Simulation summary

4H-SiC in P63mc, Sb on C's site, 4H polytype, hexagonal (h) C site, neutral, 1 unpaired electron, averaged over directions
functional: r2SCAN + T-matrix and Boltzmann transport
remark: this method missed its lab check; leaves out scattering by the defect's spin or reorientation
critical defect concentration for a 10% drop in κL at 300 K: 1.1e+18 per cm³
critical defect concentration for a 50% drop in κL at 300 K: 3.6e+19 per cm³